Calculated properties

With r2SCAN meta-GGA, we obtain for SrCu$_3$Ga$_2$ [No. 63] an ε$_2$ at 3 eV excluding the intraband (Drude) term of 11 and an ε$_2$ at 5 eV excluding the intraband (Drude) term of 5.3. With r2SCAN meta-GGA, we obtain for ScHfPdPt [F-43m] an ε$_2$ at 0.5 eV excluding the intraband (Drude) term of 100, an ε$_2$ at 0.75 eV excluding the intraband (Drude) term of 30, an ε$_2$ at 1 eV excluding the intraband (Drude) term of 13, an ε$_2$ at 1.25 eV excluding the intraband (Drude) term of 8.5, an ε$_2$ at 1.5 eV excluding the intraband (Drude) term of 8.8 and an ε$_2$ at 2 eV excluding the intraband (Drude) term of 6.9.